Simulation summary

1. the gas-phase oxygen transfer TaHCp2 + N2O → TaH(O)Cp2 + N2: ωB97X-D3(BJ) new Ta–O bond length in the first product 1.74 Å, MBO(Ta–O) for the new bond in the first product 2.17, net atomic charge of Ta in the first product by Hirshfeld partitioning 0.49 e
2. the gas-phase protolysis Ta(OH)I4 + H2O → Ta(OH)2I3 + HI: ωB97X-D3(BJ) new Ta–O bond length in the first product 1.88 Å, MBO(Ta–O) for the new bond in the first product 1.25, net atomic charge of Ta in the first product by Hirshfeld partitioning 0.54 e, distance between the newly bonded H and I atoms in the second product 1.61 Å, H-I Mayer BO (bond formed, product 2) 0.99
3. product complex of the vapor-phase ligand redistribution Ta(CH₃O)₅ + AlCl₃ → Ta(CH₃O)₄Cl + Al(CH₃O)Cl₂, total electron spin 0: ωB97X-D3(BJ) Ta-O internuclear distance for the bond broken in going from reactants to products 2.15 Å, Mayer bond order of the Ta–O bond broken in the reaction 0.48, Al-Cl internuclear distance for the bond broken in going from reactants to products 3.57 Å, Mayer bond order of the Al–Cl bond broken in the reaction 0.00, r(Ta–Cl) for the bond made in the reaction 2.42 Å, Mayer bond index of the Ta-Cl bond that the reaction creates 0.99